Simulation summary

r2SCAN+rVV10 run on C (P63/mmc), graphitic structure, in shear on (0001) along [1-100], other stresses relaxed finished: bond length d of the most stretched C–C pair at a shear strain of 0% = 1.417 angstrom, bond length d of the most stretched C–C pair at a shear strain of 1.4% = 1.417 angstrom, bond length d of the most stretched C–C pair at a shear strain of 3.5% = 1.417 angstrom, bond length d of the most stretched C–C pair at a shear strain of 5.2% = 1.417 angstrom, bond length d of the most stretched C–C pair at a shear strain of 6.1% = 1.417 angstrom, bond length d of the most stretched C–C pair at a shear strain of 6.6% = 1.417 angstrom